DFT results

AlFeBi2O6 in #123 (under 6 GPa pressure) was studied in DFT-PBEsol, where its volume equals 10.4 Å^3/atom.
CsCl-type CoSi was studied in DFT-PBEsol, where its average DOS within approximately ±0.2 eV of the Fermi level equals 0.887 states/eV per atom, its spin polarisation near the Fermi level equals -53.62 %, its maximum local spin moment equals 0.481 μ_B and its energy difference ΔE with respect to the P213 phase equals 204.9 meV/atom.